Calculated properties

lithium chloride (LiCl) in P4$_2$/mnm / PBE0 / net spin moment 0.00 μB per atom